Task: estimate the r²SCAN result for monoclinic MnZr2Se4 (manganese zirconium selenide) (space group C2/m, No. 12).
Answer: formation energy -1.39 eV per atom

Q: What does r²SCAN+rVV10 give for LaMg2Bi2 (space group P-3m1)?
A: The formation energy is -0.64 eV per atom.

Q: What does r²SCAN give for LuNi2Al3 (space group P6/mmm)?
A: The formation energy is -0.68 eV per atom.

Q: What does r²SCAN give for Sc4AuGaC2 (space group P-6m2)?
A: The formation energy is -0.67 eV per atom.

Q: What does r²SCAN give for orthorhombic Y-Mg-Ag compound Y5MgAg6 (space group Immm, No. 71)?
A: The formation energy is -0.29 eV per atom.

Q: What does r²SCAN give for orthorhombic Li4Sr3P4 (lithium strontium phosphide) (space group Immm, No. 71)?
A: The formation energy is -1.09 eV per atom.

Task: estimate the r²SCAN result for orthorhombic LaY2Mg3Ir2Pd (space group Amm2, No. 38).
Answer: formation energy -0.69 eV per atom

Q: What does r²SCAN+rVV10 give for monoclinic Pb2HgS3 (lead mercury sulfide) (space group C2/m, No. 12)?
A: The formation energy is -0.48 eV per atom.

Q: What does r²SCAN+rVV10 give for Ca2TeAt2 (space group P-3m1)?
A: The formation energy is -1.72 eV per atom.

Task: estimate the r²SCAN result for orthorhombic ScTiSi2 (scandium titanium silicide) (space group Amm2, No. 38).
Answer: formation energy -0.78 eV per atom

Q: What does r²SCAN give for orthorhombic Ca-Cu-Al compound CaCuAl3 (space group Pnma, No. 62)?
A: The formation energy is -0.32 eV per atom.

Task: estimate the r²SCAN result for tetragonal SrPd2Ge2 (strontium palladium germanide) (space group P4/nmm, No. 129).
Answer: formation energy -0.71 eV per atom

Q: What does r²SCAN give for monoclinic Y2FeSi2 (yttrium iron silicide) (space group C2/m, No. 12)?
A: The formation energy is -0.70 eV per atom.

Q: What does r²SCAN+rVV10 give for monoclinic Rb3NaPa2Te6 (rubidium sodium protactinium telluride) (space group C2/m, No. 12)?
A: The formation energy is -1.25 eV per atom.

Q: What does r²SCAN give for monoclinic Sr2BiAlO6 (strontium bismuth aluminum oxide) (space group P21/c, No. 14)?
A: The formation energy is -2.48 eV per atom.

Q: What does r²SCAN give for tetragonal Ca-Mg-Au-Ga compound Ca2MgAu4Ga3 (space group P-4m2, No. 115)?
A: The formation energy is -0.63 eV per atom.